Formula; Symmetry; Case; Method; Result
(010)-oriented Nb3Ru surface; Immm; slab thickness = 9.0 Å; r2SCAN+SOC; work function Φ 4.44 eV
CoTeI; P2_1/m; nanosheet, 1L nanosheet; r2SCAN+rVV10; ΔEf -0.22 eV per atom
Ga2Al2N3P; Cmm2; erbium atom occupying an aluminum lattice site (ErAl), 1-in-8 replacement; GGA-PBEsol; "lattice parameter along the a axis 6.719 angstrom; unit-cell edge length b 6.738 angstrom; lattice parameter c 4.707 angstrom; average bond length at the dopant site (3 nearest neighbors) 2.206 angstrom; relative change in volume per atom 2.744 %"
CoSn2; I4/mcm; Ru substituting for Co, 1 in 8; HISS; near-Fermi-level density of states (DOS, window half-width ≈ 0.4 eV) 0.272 states/eV per atom